Computed values

formula & space group & theory & remark & result & measured \\
\hline
C$_{12}$H$_5$Cl$_2$N$_5$O$_7$ & P-1 & r²SCAN+rVV10 & - & NN C–H separation 1.08 Å; NN O–N separation 1.22 Å; shortest N–N distance 1.28 Å; shortest C–C distance 1.38 Å; NN C–Cl separation 1.71 Å & - \\
Ca$_{10}$(PO$_4$)$_6$Te & P-3 & DFT-r2SCAN & - & average Bader volume of Ca 12.2 Å³; average Bader volume of P 2.7 Å³; average Bader volume of O 15.0 Å³; average Bader volume of Te 44.4 Å³ & - \\
BaAu & Pm-3m & DFT-r2SCAN & - & average Bader volume of Ba 27.3 Å³; average Bader volume of Au 36.1 Å³ & - \\
Ta5Nb2W5 & C2/m & DFT-r2SCAN & - & 46 component of the elastic stiffness tensor in Voigt notation -1.9 GPa & - \\
AgAu4Zn2 & I4/mmm & DFT-r2SCAN & - & V/N 17.8 Å^3/atom & - \\
Ca2Mg3Ga & R-3m & DFT-r2SCAN & - & DOS at E$_F$ 0.61 per eV per atom & - \\
CuHg2InS4 & Pmn21 & DFT-r2SCAN & - & 44 component of the elastic stiffness tensor in Voigt notation 16.7 GPa; 55 component of the elastic stiffness tensor in Voigt notation 16.7 GPa; 66 component of the elastic stiffness tensor in Voigt notation 18.1 GPa & - \\
Nb$_{10}$Sn$_3$Ge$_3$ & Fmm2 & DFT-r2SCAN & - & electronic density of states N(E$_F$) with SO coupling 0.49 per eV per atom & - \\
Hf$_4$CuGe$_4$ & C2/m & DFT-r2SCAN & metallic, and in good metals electrons carry most of the heat & Pugh's ratio B/G 1.84; speed of longitudinal sound waves 4.68 km/s; transverse elastic wave velocity v$_t$ 2.63 km/s; Debye sound velocity v$_D$ 2.93 km/s; Debye temperature 336 K; glass limit of κ$_{lat}$ 0.82 W/(m·K) & - \\
Li2SrNiH8 & P-3m1 & DFT-r2SCAN & - & Sr quadrupolar coupling constant C$_Q$ (absolute value) 22.8 MHz; highest-frequency Sr NQR line 3.80 MHz; electric field gradient V$_{zz}$ at Ni 0.53 ×10²¹ V/m²; Ni quadrupolar asymmetry parameter η$_Q$ 0.00; Ni quadrupolar coupling constant C$_Q$ (absolute value) 2.06 MHz; highest-frequency Ni NQR line 1.03 MHz & - \\
LaFePdSi$_2$ & I-4m2 & DFT-r2SCAN & - & electron occupation of the 4d subshell per palladium atom 9.2; E$_F$-referenced center of mass of the occupied Pd 4d partial DOS -3.91 eV; electron occupation of the 3p subshell per silicon atom 3.0; E$_F$-referenced center of mass of the occupied Si 3p partial DOS -3.18 eV & - \\
YPt$_2$ZnGa & I-4m2 & DFT-r2SCAN & - & Re(ε) at 633 nm -9.7; ε″(633 nm) 12 & - \\
Mn$_2$Co$_2$NiIrGa$_2$ & P-4m2 & DFT-r2SCAN & - & bulk modulus B$_0$ 189 GPa & - \\
NiO & Fm-3m & r²SCAN+U & - & 11 component of the elastic stiffness tensor in Voigt notation 395 GPa; 12 component of the elastic stiffness tensor in Voigt notation 122 GPa; 44 component of the elastic stiffness tensor in Voigt notation 92.1 GPa & C11 344.6 GPa (bunsenite, single crystal, 298 K), C12 125 GPa, C44 110 GPa \\
Li$_{15}$MgCd$_4$ & P4/mmm & DFT-r2SCAN & - & average Bader charge of Li 0.84 e; average Bader charge of Mg -2.24 e; average Bader charge of Cd -2.52 e & - \\
Ca$_2$Pd$_4$GeSi & P-3m1 & DFT-r2SCAN & - & Ca 3d partial density of states at the Fermi level per eV per Ca atom 0.28; Pd 4d partial density of states at the Fermi level per eV per Pd atom 0.25; Ge 4s partial density of states at the Fermi level per eV per Ge atom 0.040; Ge 4p partial density of states at the Fermi level per eV per Ge atom 0.76; Si 3p partial density of states at the Fermi level per eV per Si atom 0.72 & - \\